Simulation summary

Crystal  Space group  Theory  Modulus of rigidity [GPa]  Young's modulus of elasticity [GPa]
MoAl12  Im-3  GGA-PBEsol  62  153
SiTe4Zn2  I-4  r2SCAN meta-GGA  23  56
B2OsW2  Pnnm  r2SCAN meta-GGA  170  442
Dy2O4Sr  Fd-3m  r2SCAN meta-GGA  41  111
SrSiF6  R-3m  r²SCAN+rVV10  37  95
Nb5Sb4  I4/m  GGA-PBEsol  61  155
BeCa2Pd6  Fm-3m  r2SCAN meta-GGA  33  90
AuBiTl3  C2/m  r2SCAN meta-GGA  7  20
AgCd4Pt2  R-3m  r2SCAN meta-GGA  24  66
InOSc3  Pm-3m  r2SCAN meta-GGA  68  168
CsCu3S3  Pm-3n  r2SCAN meta-GGA  27  71
GeSe2Sr  P2_1/c  r2SCAN meta-GGA  13  35
Cs4F6Mg  R-3c  r²SCAN+rVV10  15  38
BaFSbZn  P4/nmm  r2SCAN meta-GGA  20  52
NiPdTe  Pnma  r²SCAN+rVV10  44  119
Ca6Cr2N6H  R-3  r2SCAN meta-GGA  68  165